First-principles data

Compound; Case; Method; Remark; Mean electronic polarisability at zero frequency [Å^3]
gaseous ZnH2; name: zinc dihydride; ωB97M-V without VV10//ωB97X-D3(BJ); not checked against measurements; 4.28
gaseous LaCl3(OMe2); name: trichloro(dimethyl ether)lanthanum; ωB97M-V without VV10//ωB97X-D3(BJ); not checked against measurements; 17.6
gaseous BH2(NHtBu); name: (tert-butylamino)borane; ωB97M-V without VV10//ωB97X-D3(BJ); not checked against measurements; 11.2
gaseous SnCl2I; name: dichloroiodotin; ωB97M-V without VV10//ωB97X-D3(BJ); not checked against measurements; 16.1
gaseous VO2Br; name: bromodioxovanadium; ωB97M-V without VV10//ωB97X-D3(BJ); not checked against measurements; 8.70
gaseous AlFCl; name: chlorofluoroaluminium; ωB97M-V without VV10//ωB97X-D3(BJ); not checked against measurements; 6.82
gaseous Ga(NEt2); name: (diethylamido)gallium; ωB97M-V without VV10//ωB97X-D3(BJ); not checked against measurements; 14.3
gaseous HfEt(NMe2)3; name: tris(dimethylamido)(ethyl)hafnium; ωB97M-V without VV10//ωB97X-D3(BJ); not checked against measurements; 25.8
gaseous GeMeCl; name: chloro(methyl)germanium; ωB97M-V without VV10//ωB97X-D3(BJ); not checked against measurements; 9.16
gaseous GeMeEt; name: ethyl(methyl)germanium; ωB97M-V without VV10//ωB97X-D3(BJ); not checked against measurements; 11.3
gaseous SnMe3F; name: fluorotrimethyltin; ωB97M-V without VV10//ωB97X-D3(BJ); not checked against measurements; 11.5
gaseous V(O)Me; name: methyloxovanadium; ωB97M-V without VV10//ωB97X-D3(BJ); not checked against measurements; 8.34
gaseous Rh(NH2)3; name: triamidorhodium; ωB97M-V without VV10//ωB97X-D3(BJ); not checked against measurements; 10.7
gaseous Zr(NMe2)3; name: tris(dimethylamido)zirconium; ωB97M-V without VV10//ωB97X-D3(BJ); not checked against measurements; 24.8
gaseous NbCl3; name: niobium trichloride; ωB97M-V without VV10//ωB97X-D3(BJ); not checked against measurements; 13.2
gaseous RhCl2(OH); name: dichloro(hydroxo)rhodium; ωB97M-V without VV10//ωB97X-D3(BJ); "not checked against measurements; a ground state's spin is unsure"; 10.9
gaseous IrOI2; name: diiodooxoiridium; ωB97M-V without VV10//ωB97X-D3(BJ); not checked against measurements; 17.1
gaseous AgMe; name: methylsilver; ωB97M-V without VV10//ωB97X-D3(BJ); not checked against measurements; 7.47
gaseous Si(nPr); name: propylsilicon; ωB97M-V without VV10//ωB97X-D3(BJ); not checked against measurements; 11.4
gaseous ZnCl(dmae); name: chloro(2-dimethylaminoethoxo)zinc; ωB97M-V without VV10//ωB97X-D3(BJ); not checked against measurements; 14.4
gaseous Os(OH)4; name: tetrahydroxoosmium; ωB97M-V without VV10//ωB97X-D3(BJ); "not checked against measurements; a ground state's spin is unsure"; 9.47
gaseous TeH(iPr); name: hydrido(isopropyl)tellurium; ωB97M-V without VV10//ωB97X-D3(BJ); not checked against measurements; 12.1
gaseous AsMe2Ph; name: dimethyl(phenyl)arsine; ωB97M-V without VV10//ωB97X-D3(BJ); not checked against measurements; 19.1
gaseous Nb(OMe)3; name: trimethoxoniobium; ωB97M-V without VV10//ωB97X-D3(BJ); not checked against measurements; 17.0